Calculated properties

## corundum (aluminium oxide), calcium replacing aluminum neighboring magnesium replacing aluminum (CaAl–MgAl), charge -1, spin 1/2, about C1 symmetry, nucleus: Al with 6 O at 1.82 to 1.98 Å, 1.92 Å from the atom with the most spin
DD-PBE0 on HSE06 geometries results
remark: the isotropic part lacks core polarization
²⁷Al isotropic hyperfine coupling constant: -18.3 MHz
²⁷Al anisotropic hyperfine constant b (A∥ = a + 2b): 0.56 MHz

## aluminium nitride, calcium replacing aluminum neighboring oxygen replacing nitrogen (CaAl–ON), charge +1, spin 1/2, about C1 symmetry, nucleus: Al with 4 N at 1.85 to 1.90 Å, 1.9 Å from the atom with the most spin
hybrid DFT (HSE06) results
remark: the isotropic part lacks core polarization
²⁷Al isotropic hyperfine coupling constant: -27.9 MHz
²⁷Al anisotropic hyperfine constant b (A∥ = a + 2b): 0.87 MHz